DFT results

With HSE06, we obtain for TbBiNb$_{2}$O$_{8}$ (P2, no. 3) (remark: 4f levels left out) a calculated E$_{g}$ of 3.8 eV.